amorphous indium gallium zinc oxide with an atomic ratio of In:Ga:Zn = 1:1:2, In atom (bonded to 5 O; 2.89 Å from the defect) at interstitial H (charge -1; as H on metal; nearest metals In at 1.8 Å, In at 2.0 Å, In at 2.9 Å, Zn at 3.0 Å and Zn at 3.0 Å) by HSE06 on r2SCAN geometries (remark: such values missed their lab check, which had only other elements; a learned potential made the glass; usually not the lowest form at this charge; includes a lasting rearrangement of the glass) → ¹¹⁵In NMR quadrupolar coupling parameter C_Q -149 MHz
saddle point for N migration into the W(110) surface, nitrogen coverage 1.8 nm⁻², connecting the most favorable sites on the surface and at most 2.15 Å beneath it by rev-vdW-DF2 → largest atomic displacement in the host lattice 0.52 Å, energy cost of distorting the host lattice 1.58 eV
reaction Ti(cyclo[CCHCHCHCHCH])* → Ti* + cyclo[CCHCHCHCHCH]* on Si-terminated C54-TiSi2(111) by RPBE//rev-vdW-DF2 (remark: only an estimate, as no saddle converged; the top lies below the separated reactants or products) → Ea from the adsorbed reactant 0.49 eV
α-SiO2(0001) (quartz) with 9.7 geminal Si–OH groups per nm², C atom (in C12H33N4Zr; bonded to 3 H and C; C-C 1.51 Å) of reacted Zr(NEtMe)4 (turned into C12H33N4Zr (with H from the slab, on O)), adsorption density 0.70 nm⁻² by HSE06 ΔSCF on r2SCAN+rVV10 geometries (remark: its lab check passed, but had no case like this; other products may be lower) → C 1s core-level binding energy (CLBE, from the surface's pre-adsorption vacuum level, aligned to one measured peak) 290.70 eV
interstitial F in a stack of orthorhombic Hf0.5Zr0.5O2 between TiN(111) electrodes with 5.6 more O per nm², 1.6 Å inside the electrode from interface 1, 6.3×10¹³ per cm² by LAK (remark: one site in one model; the defect moves or rebonds away from this site; not checked against measurements) → defect formation energy at the electrode Fermi level, referenced to F2 molecules -1.20 eV
clean (0001) face of Al2O3 in the alpha phase, surface Al atom (bonded to 3 O, and to F of the adsorbate; 0.7 Å above the adsorbate-free surface's top heavy atom) beside reacted NF3 (split into NO (with O from the slab, with no bond to the surface) and 3 × F (on Al)), adsorption density 0.73 nm⁻² by r2SCAN ΔSCF on r2SCAN+rVV10 geometries (remark: its lab check passed, but had no case like this; its calibration, in a metal, may not carry over; other products may be lower) → Al 2p3/2 core-level binding energy (CLBE, from the surface's pre-adsorption vacuum level, aligned to one measured peak) 78.94 eV
the transition state of the gas-phase ligand exchange WF6 + BH3 → WHF5 + BH2F, singlet path, step 2 of 2 by ωB97X-V → interatomic distance R(W-F) for the bond cleaved during the reaction 2.62 Å, MBO of the W–F bond that breaks in the reaction 0.11, interatomic distance R(B-H) for the bond cleaved during the reaction 2.01 Å, MBO of the B–H bond that breaks in the reaction 0.09, W–H separation for the bond created by the reaction 1.72 Å, Mayer bond order of the W–H bond formed in the reaction 0.84
gas-phase dissociation Ta(NEt)Cl3 → Ta(NEt)Cl2 + Cl by r2SCAN-D4//ωB97X-D3(BJ) (remark: not checked against measurements) → bond dissociation energy at 0 K 4.95 eV
monoclinic HfO2 in P21/c, interstitial Au, net spin 1 μB at charge 0 and 0 μB at charge -1 by DD-r2SCAN (remark: one charge is never the lowest (negative U); such values missed their lab check) → Eem for electron capture at q = 0 (vertical, if radiative) 1.31 eV, optical ionization energy (vertical) for electron detrapping from charge -1 4.21 eV
amorphous-phase TiO2, reaction Ti-O + H2 → Ti-H + H-O of one molecule with one Ti-O bond, one typical reaction site, bond length 2.22 Å, first shell of the attacked Ti: 6 O, of the leaving O: 4 Ti at 101°, 109° and 141° to the bond by transition-state theory on r2SCAN+rVV10 (remark: not checked against measurements; a learned potential made the glass; other bonds change too; the search is unsure in glasses with a metal; reducing the cations instead may be far more favourable; no tunnelling or back reaction) → log10 rate coefficient (s⁻¹, molecule already at the bond, 400 °C) -0.8, log10 rate coefficient (s⁻¹, molecule already at the bond, 900 °C) 4.7
single Ru atom on suspended pristine single-layer h-BN, 6% biaxial tension applied by r2SCAN+rVV10 (remark: not checked against measurements) → through-sheet diffusion barrier from where the atom lands 3.16 eV
the gas-phase reaction Hf(MeCp)2(CH3)2 + cyclo[OSiH2OSiH2OSiH2] → Hf(OSiH2OSiH2OSiH2CH3)(MeCp)2(CH3), second reactant: a molecular model of a siloxane ring of three Si; surface modeled: silica by PBE0-D3(BJ)//ωB97X-D3(BJ) (remark: not checked against measurements) → molar reaction enthalpy ΔrH at T = 298 K -117.4 kJ/mol
amorphous indium gallium zinc oxide with an atomic ratio of In:Ga:Zn = 3:1:1, O atom (bonded to 2 In and 1 Zn at 1.99 to 2.09 Å), defect-free quenched configuration #2 by LAK on r2SCAN geometries (remark: such values missed their lab check; a learned potential made the glass; the sign means little, as η is near 1) → ¹⁷O quadrupolar coupling constant C_Q -2.37 MHz
individual Cr atom on a free-standing 1H-MoTe2 monolayer in which O occupies one Te site of the upper Te plane by rev-vdW-DF2 on r2SCAN+rVV10 geometries (remark: not checked against measurements; assumes that the spin changes freely) → Eb for penetration through the sheet, from the most stable site 1.59 eV
OSG network (SiCOH) of composition Si22C22O33H66 with as many CH3 groups as silicon atoms, reaction Si-CH3 + H2 → Si-H + CH4 of one molecule with one Si-CH3 bond, one typical bond, r = 1.85 Å, θ(Si–C–X) = 110°/111°/112°, nearest neighbors of attacked Si: 3 O and 1 C, of leaving C: 3 H and 1 Si by r2SCAN+rVV10 (remark: the glass is a bond-switching model; other bonds change too) → zero-point energy correction to the transition-state energy relative to the free gas and the empty glass 0.15 eV
a single Cu adatom on Mo(110) under 3% of biaxial tension by RPBE (remark: not checked against measurements) → adatom migration barrier for hopping in the most favourable direction 0.219 eV